DD-PBE0 on HSE06 geometries run on HZO (HfZrO4) (Pc, monoclinic), Hf-site W adjacent to O-site N (W_Hf–N_O), polar orthorhombic phase, Hf and Zr in alternate (001) planes, charge 0, spin 1/2, on the O site with 2 Hf and 1 Zr at a mean 2.11 Å, about C1 symmetry, nucleus: W with 1 N at 1.77 Å and 5 O at 1.99 to 2.30 Å, part of the defect and with the most spin (remark: transition-metal guests' couplings missed their lab check; much of the isotropic part may be the PAW potential's error; the PAW potential made test molecules' isotropic parts too large; the orbital term is left out, and may be large; the isotropic part lacks core polarization) finished: ¹⁸³W isotropic hyperfine coupling constant = -204 MHz